{"formula": "AsHg2I", "sg": "R3m", "case": "tellurium incorporated on the arsenic sublattice, 1 out of 7", "xc": "DFT (PBEsol)", "cell length a [Å]": 4.551, "unit cell dimension c [Å]": 22.81, "doped-site bond distance d_avg, averaged over the 4 nearest neighbours [Å]": 2.847, "ΔV_atom/V_atom [%]": 2.120}
{"formula": "HfO2 (100) surface", "sg": "P42/nmc", "case": "7.1 Å thick film", "xc": "DFT (PBE)", "E_vac − E_VBM [eV]": 5.7}
{"formula": "tetragonal S2Si (110) surface", "sg": "I-42d", "case": "13.6 Å thick film", "xc": "DFT (LDA)", "E_vac − E_VBM [eV]": 6.9}
{"formula": "HfTiN2Cl2", "sg": "Pmm2", "xc": "PBE+D3(BJ)", "ΔH_f [eV atom⁻¹]": -1.8}
{"formula": "elpasolite F6NaRb2Y", "case": "scandium incorporated on the yttrium sublattice, 1 out of 4", "xc": "DFT (r2SCAN)", "cell length a [Å]": 8.760, "doped-site bond distance d_avg, averaged over the 6 nearest neighbours [Å]": 2.032}
{"formula": "CuGaO2", "sg": "Pna21", "case": "neutral Ga vacancy, 32-atom cell, from the pure elements", "xc": "DFT (r2SCAN)", "remark": "doubtful: it includes the strain energy of another functional's geometry", "formation energy [eV]": 2.8}
{"formula": "ordered Ge0.5Si0.5O2 (010) surface", "sg": "Cmmm", "case": "6.1 Å thick film", "xc": "HSE06@PBE", "electron affinity χ [eV]": 5.0}
{"formula": "Na6ZnSe2S2", "sg": "Cmc21", "xc": "DFT (r2SCAN)", "ΔH_f [eV atom⁻¹]": -1.2}
{"formula": "Mg3Se2S", "sg": "Cmc21", "xc": "WC", "calculated E_g [eV]": 2.7}
{"formula": "AlN3ScY (11-20) surface", "sg": "P3m1", "case": "7.9 Å thick film", "xc": "MACE-MPA-0 (machine-learned potential)", "surface energy [J/m^2]": 1.9}
{"formula": "β-MnO2", "sg": "P42/mnm", "case": "neutral O vacancy, 24-atom cell, Mn-rich", "xc": "DFT (PBEsol)", "formation energy [eV]": 0.4}
{"formula": "Si2Zr (001) surface", "sg": "Cmcm", "case": "9.1 Å thick film", "xc": "DFT (r2SCAN)", "remark": "doubtful: it includes the strain energy of another functional's geometry", "surface energy [J/m^2]": 1.6}
{"formula": "S", "sg": "P3221", "xc": "PBE+D3(BJ)", "reciprocal of the direction-averaged inverse hole effective mass [m_0]": 0.761}
{"formula": "InAl3O6", "sg": "R3", "xc": "DFT (PBE)", "conduction-band effective mass [m_0]": 0.35}
{"formula": "Al4HfN6Zn", "sg": "Cm", "xc": "DFT (LDA)", "remark": "doubtful: it includes the strain energy of another functional's geometry", "ΔH_f [eV atom⁻¹]": -1.6}
{"formula": "GeO6Ti2", "sg": "C222", "xc": "DFT (PBE)", "remark": "doubtful: the cell and its end members may not have kept one structure", "mixing energy relative to TiO2 and GeO2 in the P6222 structure [meV per atom]": -19.72}